Calculated properties

the gas-phase reaction SiH3Et → SiH4 + C2H4 was studied in transition-state theory on ωB97M-V//PBE0-D3(BJ) (remark: not checked against measurements), where its decadic logarithm of k∞ in s⁻¹ at a temperature of 200 °C equals -24.2, its decadic logarithm of k∞ in s⁻¹ at a temperature of 300 °C equals -17.7 and its decadic logarithm of k∞ in s⁻¹ at a temperature of 400 °C equals -13.2.

the first transition state in the aqueous cleavage of the Si-O bond of Si(OH)3-OGa(OH)2(H2O) (a cluster model of a silicate of Ga) by water (3 further explicit waters, in pure water, associative path; at this point: Si-O forms) was studied in ωB97M-V/SMD//B3LYP-D4, where its Wiberg index of the scissile Si–O bond to the leaving group equals 0.54, its q_IAO(central Si) equals 1.90 e, its q_IAO(leaving O) equals -0.84 e and its Wiberg bond index of the forming Si–O bond equals 0.21.

the aqueous cleavage of the Si-O bond of Si(CH3)2(OSi(CH3)3)-OSi(CH3)3 by OH⁻ (3 additional explicit H₂O, etchant at 1 mol L⁻¹, associative reaction path) was studied in ωB97M-V/C-PCM//B3LYP-D4 (remark: this method missed its lab check; the change with temperature is unreliable), where its lg(k/s⁻¹) per bond from Eyring theory at 80 °C and c(etchant) = 1 mol/L equals -2.1.

Within RPBE ΔSCF on r²SCAN+rVV10 geometries, an F atom (bonded to Ti of the surface; one of 2 alike) of reacted F2 (split into 2 × F (on Ti)) on TiN(111), with a full layer of O in the places of the next N, and H on one O in three (coverage 1.08 per nm²) (remark: not checked against measurements; an idealized termination; other products may be lower) is found to have a ΔEB(F 1s) vs. F bonded to F in F2(g), Φ of the adsorbate-free surface added of -8.66 eV.

the elementary step Al(CH3)2BrCl* + TaBr4* → Ta(CH3)Br4* + Al(CH3)BrCl* on Al-terminated Al3Ta(110) was studied in r²SCAN+rVV10//rev-vdW-DF2 (remark: this method puts whole depositions too far uphill), where its ΔE_rxn (species adsorbed separately) equals 0.25 eV.

an extra In atom in organosilicate glass (SiCOH) with one methyl group to three Si (charge 0, mean over cells' lowest sites) was studied in r2SCAN (remark: the glass is a bond-switching model), where its Bader charge on the In atom equals 0.14 e and its total magnetisation equals 1 Bohr magnetons.

the gas-phase dissociation MoCpH(CO)3 → MoH(CO)3 + Cp was studied in ωB97M-V//ωB97X-D3(BJ) (remark: not checked against measurements), where its bond cleavage energy at 0 K equals 5.03 eV.

The reaction GeH2(g) + Cl* → GeH2Cl* (insertion in a surface bond) at a surface Ge atom next to Ge on Si(001)-(2×1):Cl (2.36 nm² supercell) was studied in HSE06-D3(BJ)//r²SCAN+rVV10 (remark: not checked against measurements; a barrierless path may exist), where its forward reaction barrier from the adsorbed state equals 0.07 eV, its apparent activation energy (TS relative to the separated reactants) equals -0.57 eV, its ΔE‡_rev equals 1.79 eV and its overall kinetic barrier (largest cumulative energy climb between any state and a later one) equals 0.07 eV.